Simulation summary

Calculations on beryllium-doped GaP with a dopant concentration of 10^17.7 cm⁻³, annealed at 500 °C after growth at 900 °C, an anion share of 0.45 and a hydrogen partial pressure of 10^−2 bar with VASP (PBEsol with hybrid band edges) (remark: in holes, at the solubility limit) yield a log10 of the maximum achievable doping in cm⁻³ of 19.17.
Calculations on tetragonal BaMo2As2 (I4/mmm) with r2SCAN yield a V/N of 22.3 A^3/atom.
Calculations on orthorhombic Tb2Co2Al (Immm) with r2SCAN yield a crystallographic density D_x of 8.19 g/cm^3, an E_compound − E_competing phases of 11 meV/atom and a total DOS at the Fermi energy of 0.70 per eV per atom.
Calculations on Cs2CdP2O7 (Pnma) with HSE06 yield a V/N of 19.3 A^3/atom.
Calculations on PbMnSbO6 (P312) with r2SCAN+U (remark: the magnetic order is undecided) yield a maximum atomic magnetic moment μ_max of 2.58 μB, a net magnetization of 0.26 T, an abs(P(E_F)) of 4 % and an energy of the lowest non-ferromagnetic order relative to the ferromagnetic state of 1 meV per magnetic atom.
Calculations on cubic ThNiSn (F-43m) with r2SCAN yield a formation enthalpy of -0.73 eV per atom.
With HSE06+D3, we obtain for orthorhombic RbGeON (Pca2_1) (NM calculation) a V/N of 15.7 A^3/atom.
Calculations on the (0001) surface of hexagonal boron nitride (BN) (P6_3/mmc) with HSE06, with the vacuum from r2SCAN+rVV10 yield an ionisation energy calculated with HSE06 of 6.21 eV and a depth of the HSE06 conduction band edge below the vacuum level at the most stable surface of 1.35 eV. Experimentally, BN (cubic, F-43m) has an electron affinity of -0.3 eV.